DFT results

ScInGa2O6 (R3, No. 146), -1.5% biaxial strain in the (0001) plane; GGA-PBE; electron effective mass m*: 0.30 mₑ
SiC (P-6m2, No. 187), +1.2% biaxial strain in the (0001) plane; rev-vdW-DF2; electron effective mass m*: 0.37 mₑ [experiment: unstrained SiC (phase not stated): electron mass 0.6 m_e]